Simulation summary

We ran PBEsol on ordered PbGe0.5Si3.5 (Imm2) and found that its average volume per atom is 23.5 Å³/atom.

When ordered Ge0.2Si0.8 (I-4m2) is calculated with PET-OMat-S (machine-learned potential), the average volume per atom is 21.0 Å³/atom.

We ran HSE06 on Heusler FeCo2Ge (Fm-3m) (+2.4% uniaxial strain along [110]) and found that its average volume per atom is 11.8 Å³/atom.

When MnNi2 (Fd-3m) is calculated with HSE06 (remark: not the ground state), the average volume per atom is 12.5 Å³/atom.

We ran r²SCAN on HfIr2Cu (P4/mmm) and found that its average volume per atom is 14.9 Å³/atom.

We ran PBEsol on HfMoGaC (P-3m1) and found that its average volume per atom is 14.4 Å³/atom.

We ran PBEsol on ScZrTi2P2 (I4mm) and found that its average volume per atom is 16.0 Å³/atom.

When MgS2O6 (R3) is calculated with SCAN+rVV10, the average volume per atom is 13.4 Å³/atom.

When ordered Zn0.5Cd0.25Hg0.25S0.75Se0.25 (Amm2) (+0.75% equibiaxial strain in (100)) is calculated with Stillinger-Weber (force field), the average volume per atom is 23.3 Å³/atom.

We ran BEEF-vdW on Ag3SbO4 (P-43n) (+2% uniaxial strain parallel to [110]) and found that its average volume per atom is 16.6 Å³/atom.

We ran PET-MAD-S 1.6+D3(BJ) (machine-learned potential) on ordered Mg0.125Cd0.5Hg0.375Se (P3m1) and found that its average volume per atom is 28.4 Å³/atom.

We ran PET-OMat-S (machine-learned potential) on barium metavanadate (BaV2O6) (C2/m) and found that its average volume per atom is 19.0 Å³/atom.